{"formula": "CoZn7", "sg": "Fm-3m, cubic", "xc": "r²SCAN", "volume magnetization μ0M [T]": 0.12, "Fermi-level spin polarization [%]": -48}
{"formula": "Na2Se·5H2O", "sg": "Cmcm, orthorhombic", "xc": "r2SCAN+rVV10", "valence band DOS mass [m0]": 12, "effective valence band density of states (300 K) [cm^-3]": 9.8e+20, "energy separation ΔE to the next valence band [eV]": 0.00}
{"formula": "K2CaI4", "sg": "Pbam, orthorhombic", "xc": "r2SCAN+rVV10", "zz component of the K electric-field-gradient tensor in its principal axis system [×10²¹ V/m²]": -0.89, "quadrupole asymmetry parameter for potassium": 0.94, "size of the K NMR quadrupolar coupling CQ [MHz]": 1.30, "highest NQR transition frequency for K [MHz]": 0.737, "zz component of the Ca electric-field-gradient tensor in its principal axis system [×10²¹ V/m²]": -1.40, "quadrupole asymmetry parameter for calcium": 0.55}
{"formula": "Ra2MnNbO6", "sg": "I4/mmm, tetragonal", "xc": "r2SCAN+U", "Mn-site μ_spin magnitude (incl. SOC) [μB]": 3.35}
{"formula": "Co2PdP", "sg": "Cmcm, orthorhombic", "xc": "r²SCAN", "unscreened Drude plasma energy [eV]": 3.82, "minimum unscreened ħω_p over polarizations [eV]": 3.60, "lowest bulk plasmon energy [eV]": 20.91, "−ε1/ε2 at 633 nm": 0.08, "solar absorptance αs (opaque) [%]": 43, "visible light transmission (VLT) through a 10 nm film [%]": 24}
{"formula": "PbPdTeO6", "sg": "P-31c, trigonal", "xc": "r2SCAN shifted to the HSE06 gap", "static refractive index n(0)": 2.39, "ε_inf": 5.72, "n at 589 nm": 2.62, "Δn (long-wavelength limit)": 0.128, "589 nm birefringence": 0.137, "optical absorption edge at 1 μm⁻¹ (direct transitions only) [eV]": 2.66}
{"formula": "BaPdPu2S4", "sg": "Cmcm", "xc": "r²SCAN", "Pd magnetic moment [μB]": -0.10, "Pu magnetic moment [μB]": 4.74}
{"formula": "Cs2Ce2Se5", "sg": "Cmce, orthorhombic", "xc": "r2SCAN+rVV10", "CBM effective mass [m0]": 33.00}
{"formula": "Ba4YSn3O12", "sg": "Im-3m, cubic", "xc": "HSE", "calculated VBM–CBM gap [eV]": 0.00}
{"formula": "V3Mo2Cr", "sg": "Cmmm, orthorhombic", "xc": "r²SCAN", "partial DOS of V 3d states at EF per eV and V atom": 0.75, "partial DOS of Mo 4d states at EF per eV and Mo atom": 0.53, "partial DOS of Cr 3d states at EF per eV and Cr atom": 0.64}
{"formula": "K2SrPaSe4", "sg": "P2/m, monoclinic", "xc": "r2SCAN+rVV10", "formation energy from the elements [eV per atom]": -1.83}
{"formula": "CrP2O6", "sg": "C2/c, monoclinic", "xc": "r2SCAN+U", "average spin moment per Cr atom including induced moments [μB]": 4}
{"formula": "MnPtCu2", "sg": "I4/mmm, tetragonal", "xc": "r²SCAN", "Mn magnetic moment [μB]": 3.97, "Pt magnetic moment [μB]": 0.19, "Cu magnetic moment [μB]": 0.07}
{"formula": "Sr2Au3Zn5", "sg": "Ibam, orthorhombic", "xc": "r²SCAN", "interband ε2 at 0.5 eV": 91, "interband ε2 at 0.75 eV": 51, "interband ε2 at 1 eV": 34, "interband ε2 at 1.25 eV": 29, "interband ε2 at 1.5 eV": 23, "interband ε2 at 2 eV": 15}
{"formula": "BaPt2GaSi", "sg": "P4/nmm, tetragonal", "xc": "r²SCAN", "density of states at the Fermi level [per eV per atom]": 0.64}
{"formula": "La2Pd2Pb", "sg": "P4/mbm, tetragonal", "xc": "r²SCAN", "size of the Pd NMR quadrupolar coupling CQ [MHz]": 206, "highest NQR transition frequency for Pd [MHz]": 61.5, "zz component of the Pb electric-field-gradient tensor in its principal axis system [×10²¹ V/m²]": 15.7, "quadrupole asymmetry parameter for lead": 0.00}